Calculated properties

r²SCAN, harmonic run on calcium copper magnesium oxide (Ca3Cu12MgO16) in Fm-3, no. 202, element: Mg finished: r2SCAN rms vibrational amplitude of Mg per Cartesian direction at 298 K = 0.096 Å